Simulation summary

wurtzite Al0.75Sc0.25N with Ca on 18.8% of the cation sites and compensating vacancies on 6.25% of the N sites, stress-free, one quasi-random Al27Sc12Ca9N45 cell, single domain
functional: HSE06
remark: not checked against measurements
elastic constant C11: 195 GPa
elastic constant C12: 113 GPa
elastic constant C13: 104 GPa
elastic constant C33: 150 GPa
elastic constant C44: 103 GPa